Simulation summary

We ran r2SCAN meta-GGA on AgHg₂BS₄ [Pmn2₁, #31] (remark: signs depend on the cell's orientation) and found that its d15 coefficient is 19.4 pC/N, its d24 coefficient is 17.0 pC/N, its d31 coefficient is 4.4 pC/N, its d32 coefficient is 8.1 pC/N and its d33 coefficient is -10.8 pC/N.
We ran r2SCAN meta-GGA on InAlN₂ [Pmc2₁, #26] (remark: signs depend on the cell's orientation) and found that its d15 coefficient is 5.4 pC/N, its d24 coefficient is 5.2 pC/N, its d31 coefficient is 2.4 pC/N, its d32 coefficient is 3.0 pC/N and its d33 coefficient is -5.2 pC/N.